evGW0@r²SCAN run on SrZrO3 [Pnma], +2% biaxial strain in the (001) plane finished: computed direct band gap = 5.497 eV
HSE06 run on In3AlNP3 [Cm] finished: computed direct band gap = 0.178 eV
GW (G0W0 from r²SCAN) run on ZnHOF [Pmn21] finished: computed direct band gap = 5.875 eV
WC run on YAgTe2 [P-3m1] finished: computed direct band gap = 0.863 eV